DFT results

bare GaP(110), recoil ejection of P from the surface, kick along the outward normal to the P atom, which has 3 P-Ga bonds to the surface and lies 0.01 Å below the highest atom, 1.25 nm² cell at 0 K by r2SCAN molecular dynamics (remark: not checked against measurements) → outward kinetic energy left to the P once it has escaped (estimated after a recoil of 8.15 eV) 0.65 eV, outward kinetic energy left to the P once it has escaped (estimated after a recoil of 9.064 eV) 1.88 eV